Computed values

According to HISS, ZrLuBa2HO5 (Cm) has a computed E_g (HISS) of 5.72 eV and an offset of the lowest direct gap above the band gap calculated with HISS of 0.36 eV.

At the r2SCAN+rVV10 level, barium orthothiosilicate (Pnma) shows a net magnetization of 0.0 μB/atom.

According to r2SCAN, GdLiSiO4 (Pnma) has a theoretical density of 4.98 g/cm^3, a decomposition energy ΔE_d (compound minus competing phases) of 24 meV per atom and a cohesive energy of the solid of 6.28 eV/atom.

According to derived from HSE06, and from the study of doping limits (r2SCAN+rVV10, against HSE06's band edges), Sn2Ti3O8 (R32) has an energy difference between the n-type and p-type doping limits of 0.99 eV.